Calculated properties

- A-lanthanum sesquioxide, phosphorus substituting for oxygen (P$_{\mathrm{O}}$) (4-fold site), 5.56% P: GGA-PBE calculated widest gap near the Fermi level 2.405 eV, calculated gap between filled and empty levels 0.000 eV [measured: undoped La2O3 (P-3m1): band gap 6.0 eV (indirect, approximate)]
- Mg3SSeTe (P3m1): SCAN calculated widest gap near the Fermi level 1.943 eV, calculated gap between filled and empty levels 1.943 eV